formula	symmetry	case	functional	remark	result
Ni5SbTe2	I4/mmm	at 4 GPa	LDA	-	D(E) averaged from about 0.2 eV below to about 0.2 eV above E_F 0.682 states/eV per atom
C₄NbSi₃	P3m1	-	PBEsol	-	D(E) averaged from about 0.2 eV below to about 0.2 eV above E_F 0.321 states/eV per atom; Voigt–Reuss–Hill shear modulus 102.8 GPa; Young's modulus E in the Hill approximation 265.4 GPa; C11 424.4 GPa; C12 114.9 GPa; C13 85.49 GPa
B₂Ir₃Sc	P6/mmm	-	PBEsol	-	D(E) averaged from about 0.2 eV below to about 0.2 eV above E_F 0.306 states/eV per atom; intraband plasma frequency ω_p (isotropic average) 3.932 eV; Drude plasma frequency for light polarized in the basal plane 4.015 eV; c-axis unscreened plasma energy 3.759 eV; directionally averaged resistivity–mean free path product 19.21 10⁻¹⁶ Ω m²; resistivity–mean free path product in the basal plane 22.61 10⁻¹⁶ Ω m²
As₂BaPd	Cmcm	lattice parameters set to BaPdSb₂ values	r2SCAN	-	D(E) averaged from about 0.2 eV below to about 0.2 eV above E_F 0.482 states/eV per atom
Ni₃RuSi₂	P4mm	-	HSE06	-	D(E) averaged from about 0.2 eV below to about 0.2 eV above E_F 0.235 states/eV per atom
NbGe2	I4/mmm	on the lattice of WGe2	LDA	-	D(E) averaged from about 0.2 eV below to about 0.2 eV above E_F 0.302 states/eV per atom; average Fermi velocity 7.025 10⁵ m/s
YNi3Zn2	P6/mmm	-	PBEsol	-	D(E) averaged from about 0.2 eV below to about 0.2 eV above E_F 0.484 states/eV per atom; Voigt–Reuss–Hill shear modulus 70.95 GPa; Young's modulus E in the Hill approximation 181.8 GPa; C11 220.8 GPa; C12 84.49 GPa; C13 92.64 GPa
CHf₂O	I4₁/amd	-	WC	-	D(E) averaged from about 0.2 eV below to about 0.2 eV above E_F 0.288 states/eV per atom
OPtSc₃	Pm-3m	-	LDA	-	D(E) averaged from about 0.2 eV below to about 0.2 eV above E_F 1.101 states/eV per atom; Voigt–Reuss–Hill shear modulus 50.90 GPa; Young's modulus E in the Hill approximation 137.2 GPa; C11 231.0 GPa; C12 109.5 GPa; C44 45.23 GPa
InRh₂Sn	P4/mmm	-	BEEF-vdW	-	D(E) averaged from about 0.2 eV below to about 0.2 eV above E_F 0.601 states/eV per atom
Ag₂In₂LaMg	P-3m1	lattice parameters set to SrMgAg₂In₂ values	WC	-	D(E) averaged from about 0.2 eV below to about 0.2 eV above E_F 0.622 states/eV per atom
MgPt₂Ta	P4/mmm	-	PBEsol	-	D(E) averaged from about 0.2 eV below to about 0.2 eV above E_F 0.365 states/eV per atom; average Fermi velocity 6.695 10⁵ m/s; Voigt–Reuss–Hill shear modulus 95.80 GPa; Young's modulus E in the Hill approximation 244.3 GPa; C11 343.0 GPa; C12 84.18 GPa
CdV4GaC2	P-6m2	-	HSE06	-	D(E) averaged from about 0.2 eV below to about 0.2 eV above E_F 0.311 states/eV per atom
Cu₂MgSc₃	P4/mmm	lattice parameters set to MgSc₃Ru₂ values	r2SCAN	-	D(E) averaged from about 0.2 eV below to about 0.2 eV above E_F 0.628 states/eV per atom; intraband plasma frequency ω_p (isotropic average) 4.170 eV; Drude plasma frequency for light polarized in the basal plane 4.404 eV; c-axis unscreened plasma energy 3.657 eV; directionally averaged resistivity–mean free path product 13.31 10⁻¹⁶ Ω m²; resistivity–mean free path product in the basal plane 12.47 10⁻¹⁶ Ω m²
C₂GeSiW₄	P-6m2	-	PBEsol	-	D(E) averaged from about 0.2 eV below to about 0.2 eV above E_F 0.487 states/eV per atom; Voigt–Reuss–Hill shear modulus 82.11 GPa; Young's modulus E in the Hill approximation 222.6 GPa; C11 341.3 GPa; C12 174.9 GPa; C13 235.8 GPa
AgCu	Pmmn	-	PBEsol	-	D(E) averaged from about 0.2 eV below to about 0.2 eV above E_F 0.298 states/eV per atom; average Fermi velocity 9.675 10⁵ m/s; Voigt–Reuss–Hill shear modulus 34.71 GPa; Young's modulus E in the Hill approximation 95.99 GPa; intraband plasma frequency ω_p (isotropic average) 8.634 eV; directionally averaged resistivity–mean free path product 7.780 10⁻¹⁶ Ω m²
Co₃PtRu₂Ta₂	C2/m	-	PBEsol	-	D(E) averaged from about 0.2 eV below to about 0.2 eV above E_F 0.975 states/eV per atom; Voigt–Reuss–Hill shear modulus 153.4 GPa; Young's modulus E in the Hill approximation 390.6 GPa; Poisson's ratio (Hill) 0.273; longitudinal wave speed c_L in a polycrystal 5.789 km/s; shear sound speed (polycrystalline) 3.235 km/s
BePbSb₄SnZn	I-4	-	r2SCAN	-	D(E) averaged from about 0.2 eV below to about 0.2 eV above E_F 0.073 states/eV per atom
N₃Sc₂Ti	P-3m1	-	HISS	-	D(E) averaged from about 0.2 eV below to about 0.2 eV above E_F 0.168 states/eV per atom
Hf₂N₃Ti₂	Imm2	-	OFR2	doubtful: the average over energy may be far from the value at the Fermi level itself, and can even change the other way	D(E) averaged from about 0.2 eV below to about 0.2 eV above E_F 0.420 states/eV per atom
Ge₃RhSr	I4mm	-	N12	-	D(E) averaged from about 0.2 eV below to about 0.2 eV above E_F 0.348 states/eV per atom
Hf₄InRh	P4/mmm	under biaxial strain of +2.4% in the (001) plane, other dimensions fixed	LDA	-	D(E) averaged from about 0.2 eV below to about 0.2 eV above E_F 0.717 states/eV per atom
CuGe₂IrMg₄	P-6m2	-	optB88-vdW	-	D(E) averaged from about 0.2 eV below to about 0.2 eV above E_F 0.290 states/eV per atom
MoP	I41md	-	HSE06	-	D(E) averaged from about 0.2 eV below to about 0.2 eV above E_F 0.432 states/eV per atom; average Fermi velocity 5.276 10⁵ m/s
C₃Hf₂NV₂	Pmmm	lattice parameters set to Hf₂Ta₂C₃N values	r2SCAN+SOC	-	D(E) averaged from about 0.2 eV below to about 0.2 eV above E_F 0.406 states/eV per atom
BaCuGaSi₂	I-4m2	-	PBEsol	-	D(E) averaged from about 0.2 eV below to about 0.2 eV above E_F 0.212 states/eV per atom; Voigt–Reuss–Hill shear modulus 45.38 GPa; Young's modulus E in the Hill approximation 113.7 GPa; C11 127.0 GPa; C12 47.39 GPa; C13 51.77 GPa
titanium mononitride (TiN)	P-6m2	-	PBEsol	-	D(E) averaged from about 0.2 eV below to about 0.2 eV above E_F 0.684 states/eV per atom; average Fermi velocity 2.751 10⁵ m/s; degree of spin polarisation around E_F 27.92 %; maximum local spin moment 0.342 μB
NiAuBi3	P21/m	+6.75% shear strain between [010] and [001]	HSE06	-	D(E) averaged from about 0.2 eV below to about 0.2 eV above E_F 0.358 states/eV per atom; E(ε) − E(0) 3.472 meV/atom; shear stress σ_s 0.736 GPa
CLa₃Sn	Pm-3m	-	r2SCAN+D3(BJ)	-	D(E) averaged from about 0.2 eV below to about 0.2 eV above E_F 0.480 states/eV per atom
Cr₂NbW	Fm-3m	lattice parameters set to VWCr₂ values	PBEsol	-	D(E) averaged from about 0.2 eV below to about 0.2 eV above E_F 0.592 states/eV per atom; average Fermi velocity 5.468 10⁵ m/s; maximum local spin moment 0.000 μB
Rh₃Ru	P6₃/mmc	-	HISS+SOC	-	D(E) averaged from about 0.2 eV below to about 0.2 eV above E_F 1.052 states/eV per atom
YNi3Ag2	P6/mmm	-	r2SCAN+rVV10	-	D(E) averaged from about 0.2 eV below to about 0.2 eV above E_F 0.700 states/eV per atom